DFT results

At the r2SCAN level, ZnHfO<sub>3</sub> (space group R3c, #161) shows a calculated band gap of 4.24 eV.
At the r2SCAN level, Ni<sub>5</sub>Ta<sub>3</sub>O<sub>12</sub> (space group P1, #1) shows a calculated band gap of 0.00 eV.
At the r2SCAN level, NbMo<sub>4</sub>ReSi<sub>2</sub> (space group P-4m2, #115) shows a calculated band gap of 0.00 eV.
According to r2SCAN, ReAu<sub>5</sub>Bi<sub>3</sub>Sb<sub>9</sub> (space group P-3, #147) has a calculated band gap of 0.00 eV.
According to HSE06, Si (space group P-3m1) has a calculated band gap of 0.92 eV. As measured, Si (diamond structure, Fd-3m) has a band gap of 1.12 eV.
According to HSE06, CdSiI<sub>2</sub>F<sub>4</sub> (space group I-4, #82) has a calculated band gap of 3.71 eV.
According to r2SCAN, Cu6GaGe (space group R-3m) has a calculated band gap of 0.00 eV.
According to HSE06+D3, In8SbAs7 (space group F-43m) has a calculated band gap of 0.39 eV.
At the HSE06 level, Zn<sub>6</sub>Ga<sub>10</sub>Ge<sub>9</sub>N<sub>26</sub> (space group P3, #143) shows a calculated band gap of 2.94 eV.
According to HSE06, CsNdS<sub>2</sub> (space group R-3m, #166) (remark: 4f levels left out) has a calculated band gap of 3.00 eV.
At the r2SCAN level, Hf<sub>3</sub>Pt<sub>3</sub>CuInSn<sub>2</sub> (space group Imm2, #44) (remark: without spin-orbit coupling) shows a calculated band gap of 0.00 eV.
According to HSE06, CuAlZrSiN<sub>4</sub> (space group Pc, #7) has a calculated band gap of 3.11 eV.
According to r2SCAN+rVV10, Na<sub>2</sub>Li<sub>6</sub>Ir<sub>6</sub>As<sub>7</sub> (space group P-6, #174) has a calculated band gap of 0.00 eV.
At the r2SCAN level, Ru<sub>3</sub>GeSi<sub>2</sub> (space group Pmma, #51) shows a calculated band gap of 0.00 eV.
At the HSE06 level, TiNb<sub>3</sub>O<sub>6</sub> (space group R-3, #148) shows a calculated band gap of 1.36 eV.
According to HSE06, CaPo (space group P6<sub>3</sub>/mmc, #194) has a calculated band gap of 2.13 eV.
According to r2SCAN+rVV10, UO<sub>2</sub>(SO<sub>4</sub>) (space group C2/m, #12) has a calculated band gap of 2.75 eV.
At the HSE06 level, K<sub>3</sub>CuGeSi<sub>3</sub> (space group Pmn2<sub>1</sub>, #31) shows a calculated band gap of 1.58 eV.
According to HSE06, K<sub>3</sub>ScBr<sub>6</sub> (space group P2<sub>1</sub>/c, #14) has a calculated band gap of 4.82 eV.
According to HSE06, SnGe<sub>4</sub>Si<sub>3</sub> (space group P-43m, #215) has a calculated band gap of 0.79 eV.
According to r2SCAN, Lu<sub>20</sub>Pa<sub>3</sub>HfZrAl<sub>15</sub>C<sub>32</sub> (space group Cm, #8) has a calculated band gap of 0.00 eV.
According to HSE06, Zr<sub>2</sub>FeNiSb<sub>2</sub> (space group I-42d, #122) has a calculated band gap of 0.95 eV.
According to DD-r2SCANH with spin-orbit coupling, Cu2GaAlSe2S2 (space group C2) has a calculated band gap of 2.30 eV.
According to GW (G0W0 from r2SCAN), Sr<sub>2</sub>MgTeO<sub>6</sub> (space group R-3, #148) (start: r²SCAN) has a calculated band gap of 5.63 eV.
At the an optimally tuned hybrid with spin-orbit coupling level, ScGaTeO<sub>6</sub> (space group P4<sub>2</sub>nm, #102) shows a calculated band gap of 4.65 eV.
At the HSE06 level, SrHfTeO<sub>6</sub> (space group P312, #149) shows a calculated band gap of 4.61 eV.
According to HSE06, Ta<sub>14</sub>W<sub>14</sub>O<sub>76</sub>Te (space group R3, #146) has a calculated band gap of 2.44 eV.
At the r2SCAN+rVV10 level, Ag<sub>15</sub>In<sub>8</sub>Ga<sub>8</sub>MoTe<sub>16</sub>Se<sub>16</sub> (space group P2, #3) shows a calculated band gap of 0.08 eV.
At the DD-r2SCANH with spin-orbit coupling level, Lu<sub>2</sub>Zr<sub>3</sub>S<sub>9</sub> (space group R-3m, #166) shows a calculated band gap of 2.49 eV.
At the G0W0 with spin-orbit coupling level, gamma-Mg<sub>2</sub>GeO<sub>4</sub> shows a calculated band gap of 6.56 eV. Experiment gives Mg2GeO4 (spinel, Fd-3m) an optical gap of 5.1 eV (film, spectroscopic ellipsometry).
At the HSE06 level, Mg2NiO3 (space group P4/mmm) shows a calculated band gap of 4.93 eV.
At the HSE06 level, LiSr<sub>2</sub>Mg<sub>2</sub>AlN<sub>4</sub> (space group P2<sub>1</sub>/c, #14) shows a calculated band gap of 3.03 eV.